DFT results

compound  symmetry  system  method  remark  result
silicon carbide (SiC)  F-43m  Si-site V in the core of the 30° Si-core Shockley partial, Burgers vector 1/6⟨112⟩, line along ⟨110⟩, glide plane (111), core structure: glide set, with its core atoms paired along the line, one defect per 12.3 Å of line  DFT (r2SCAN)  not checked against measurements  transition level above the bulk valence band (+1/0, at the core) 0.86 eV; transition level above the bulk valence band (+1/0, in the bulk) 1.07 eV
boron phosphide (BP)  F-43m  Cu_i at the 30° P-core Shockley partial, Burgers vector 1/6⟨112⟩, line along ⟨110⟩, glide plane (111), core structure: glide set, with its core atoms paired along the line, one defect per 12.8 Å of line  DFT (r2SCAN)  not checked against measurements; includes the potential of a charged line, which depends on the cell  transition level above the bulk valence band (+1/-1, at the core) 0.45 eV
carbon (C)  Fd-3m  O substituting for C at the 30° Shockley partial, Burgers vector 1/6⟨112⟩, line along ⟨110⟩, glide plane (111), core structure: glide set, with its core atoms paired along the line, one defect per 10.1 Å of line  HSE06 on r²SCAN geometries  not checked against measurements  transition level above the bulk valence band (+1/0, in the bulk) 2.06 eV; transition level above the bulk valence band (0/-1, in the bulk) 4.11 eV; transition level above the bulk valence band (-1/-2, in the bulk) 5.13 eV
gallium antimonide (GaSb)  F-43m  oxygen on the antimony sublattice at the Sb-core 90° Shockley partial dislocation, Burgers vector 1/6⟨112⟩, line along ⟨110⟩, glide plane (111), core structure: glide set, with the double-period reconstruction, one defect per 17.3 Å of line  DFT (r2SCAN)  not checked against measurements  transition level above the bulk valence band (+1/-1, in the bulk) 0.17 eV
aluminum arsenide (AlAs)  F-43m  manganese on the aluminum sublattice at the Al-core 30° Shockley partial dislocation, Burgers vector 1/6⟨112⟩, line along ⟨110⟩, glide plane (111), core structure: glide set, with its core atoms paired along the line, one defect per 16.1 Å of line  DFT (r2SCAN)  not checked against measurements; includes the potential of a charged line, which depends on the cell  transition level above the bulk valence band (+1/0, at the core) 0.99 eV; transition level above the bulk valence band (0/-1, at the core) 1.22 eV